First-principles data

Within r²SCAN, Si on Ga's site next to interstitial N in wurtzite GaN [P63mc] (charge 0) is found to have an avg. Bader charge (2 N sites, 3.3 Å from defect center) of -1.61 e, a Bader atomic charge at a single Ga site (distance to defect centre: 3.6 Å) of 1.62 e, an avg. Bader charge (2 Ga sites, 3.8 Å from defect center) of 1.61 e and an avg. Bader charge (2 N sites, 4.6 Å from defect center) of -1.62 e. Within r2SCAN on r2SCAN+rVV10 geometries, an N atom (in C5H9N2, which has no bond to the surface; bonded to 3 C; one of 2 alike) of reacted 1,3-dimethylimidazol-2-ylidene (turned into C5H9N2 (with H from the slab, with no bond to the surface)) on (101) face of alpha-cristobalite SiO2 carrying 4.9 hydroxyls per square nanometre as single silanols (coverage 0.61 per nm²) (remark: other products may be lower) is found to have a ground-state QTAIM charge of N of -1.33 e, a final-state partial charge on N from Bader analysis, including the charge of the core hole of -1.20 e, a Bader electrons gained by the adsorbate upon core-hole creation (overestimates the charge transfer) of 0.11 and a difference between the highest and lowest initial-state N 1s shifts of like atoms of 0.08 eV.